KAsSe2 in Cc was studied in PBE0, where its E_form equals -0.69 eV/atom.
EuZnGeS4 in Fddd was studied in r2SCANh, where its E_form equals -1.15 eV/atom.
Within vdW-DF3-opt2, Au2LaGe2 in I4/mmm is found to have an E_form of -0.62 eV/atom.
Within BEEF-vdW, ilmenite TiFeO3 in R-3 is found to have an E_form of -2.24 eV/atom. In the lab, TiFeO3 (R-3) shows a formation enthalpy of -1246.4 kJ/mol (298 K).